clean monoclinic ZrO2(-111) surface, reaction Zr(SCH3)* + CH3SH(g) → Zr(SCH3)2* + H* (on O) at a top Zr atom (originally bonded to 6 O), surface unit cell of 1.33 nm² by RPBE//r2SCAN+rVV10 (remark: not checked against measurements; a state may be metastable) → ligand-uptake reaction energy -0.15 eV
SnF4(001), reaction Sn(NH3)* + NH3(g) → Sn(NH3)2* at a top Sn atom (originally bonded to 6 F), 1.65 nm² cell by HSE06-D3(BJ)//r2SCAN+rVV10 (remark: not checked against measurements) → ligand-uptake reaction energy -1.11 eV
fluorinated rutile SnO2(110) (9.3 F/nm²), reaction Sn(acnac)* + F* + Hacnac(g) → Sn(acnac)2* + HF(g) (acnac = 4-iminopent-2-en-2-olate) at a top Sn atom (originally bonded to 5 O and 1 F), surface unit cell of 1.29 nm² by RPBE//r2SCAN+rVV10 (remark: not checked against measurements; a state may be metastable; crowded by its periodic images; sensitive to the slab's thickness) → ligand-uptake reaction energy 1.00 eV
uncovered (110) surface of TiO2 in the rutile structure, reaction Ti(tfac)2* + Htfac(g) → Ti(tfac)3* + H* (on O) (tfac = trifluoroacetylacetonate) at a top Ti atom (originally bonded to 5 O), surface unit cell of 1.15 nm² by ωB97M-V//r2SCAN+rVV10 (remark: not checked against measurements; a state may be metastable; crowded by its periodic images; sensitive to the slab's thickness) → ligand-uptake reaction energy -0.67 eV